{"formula": "ordered CuGaSe1.5S0.5", "sg": "C2, #5", "xc": "r2SCAN+D3(BJ)-ATM", "electron effective mass [m0]": 0.11}
{"formula": "HgZn4STe4", "sg": "R3m", "xc": "r2SCAN+D3(BJ)", "remark": "doubtful: the gap is so narrow that the bands may be inverted", "electron effective mass [m0]": 0.08}
{"formula": "Ca3Mg2Cu2As4", "sg": "P-3m1, #164", "xc": "TASK", "electron effective mass [m0]": 0.44}
{"formula": "B2NP", "sg": "I-42d, #122", "xc": "LAK", "electron effective mass [m0]": 0.40}
{"formula": "CsK3H4", "sg": "I4/mmm", "xc": "WC", "electron effective mass [m0]": 0.52}
{"formula": "Li4BaAs2", "sg": "R-3m, #166", "xc": "TASK", "electron effective mass [m0]": 0.45}
{"formula": "CsRbH2Se2", "sg": "Pm", "xc": "PBEsol", "electron effective mass [m0]": 0.34}
{"formula": "NaTlSe2S", "sg": "Cm", "xc": "SG4", "electron effective mass [m0]": 0.26}
{"formula": "CsTl2NbSe4", "sg": "I-42m, #121", "xc": "AM05", "remark": "doubtful", "electron effective mass [m0]": 1.09}
{"formula": "BeCdZn2Se4", "sg": "Cm, #8", "xc": "PBEsol", "electron effective mass [m0]": 0.12}
{"formula": "InAl3BP5", "sg": "R3m, #160", "xc": "HSE06", "electron effective mass [m0]": 0.20}
{"formula": "Cs2MgPbSe3S", "sg": "Cm", "xc": "r2SCAN", "remark": "doubtful", "electron effective mass [m0]": 1.40}
{"formula": "BiSb3P4O4", "sg": "P1", "xc": "vdW-DF-cx", "remark": "doubtful", "electron effective mass [m0]": 0.32}
{"formula": "In2Al4P5Sb", "sg": "P3m1, #156", "xc": "TASK", "electron effective mass [m0]": 0.37}
{"formula": "MgHf2O5", "sg": "Cmcm, #63", "xc": "TM", "electron effective mass [m0]": 0.48}
{"formula": "ordered Ba0.5Sr0.5WO4", "sg": "I-4, #82", "xc": "PBEsol", "remark": "doubtful", "electron effective mass [m0]": 1.94}
{"formula": "ordered Hf0.5Zr0.25Ti0.25S2", "sg": "Pm, #6", "xc": "GLLB-SC", "remark": "doubtful", "electron effective mass [m0]": 0.76}
{"formula": "ordered Cd0.25Zn0.75S0.75Se0.25", "sg": "R3m, #160", "xc": "r2SCAN+D3(BJ)-ATM", "electron effective mass [m0]": 0.17}
{"formula": "KRb2Cu3As2", "sg": "R-3m, #166", "xc": "r2SCAN+D3(BJ)-ATM", "electron effective mass [m0]": 0.44}
{"formula": "Fr2PI3Br2", "sg": "Cm", "xc": "r2SCAN+D3(BJ)-ATM", "remark": "doubtful", "electron effective mass [m0]": 0.62}
{"formula": "ordered PbS0.25Se0.75", "sg": "R3m, #160", "xc": "PBEsol", "electron effective mass [m0]": 0.36}
{"formula": "MgZrIrIn", "sg": "F-43m", "xc": "HSE06", "electron effective mass [m0]": 0.92}
{"formula": "ordered GaAs0.25P0.25Sb0.5", "sg": "I-4, #82", "xc": "HSE12", "electron effective mass [m0]": 0.07}
{"formula": "Rb4AuCl3", "sg": "Pm-3m, #221", "xc": "PBEsol", "electron effective mass [m0]": 0.62}
{"formula": "H6O2ICl", "sg": "R3m, #160", "xc": "vdW-DF-C09", "remark": "doubtful: it relaxed to a cell whose proportions differ from the given one's by over 8%", "electron effective mass [m0]": 0.35}
{"formula": "Mg2Zn3CdSe2Te4", "sg": "C2, #5", "xc": "PBEsol", "electron effective mass [m0]": 0.11}
{"formula": "ordered RbTa0.5Nb0.5O3", "sg": "Imm2, #44", "xc": "r2SCAN", "electron effective mass [m0]": 0.57}
{"formula": "ordered Cs0.5Rb0.5Li2As", "sg": "Pmm2, #25", "xc": "rSCAN", "electron effective mass [m0]": 0.25}
{"formula": "CaPb4Se2S3", "sg": "C2/m", "xc": "r2SCAN", "remark": "doubtful", "electron effective mass [m0]": 0.24}
{"formula": "Ba4ZnCuO6", "sg": "C2/m", "xc": "PBEsol", "remark": "doubtful: two programs disagree under PBEsol", "electron effective mass [m0]": 0.58}
{"formula": "CsKAuBi", "sg": "Ama2", "xc": "PBEsol", "electron effective mass [m0]": 0.21}
{"formula": "LiICl2", "sg": "P63/mmc, #194", "xc": "r2SCAN+D4", "electron effective mass [m0]": 0.55}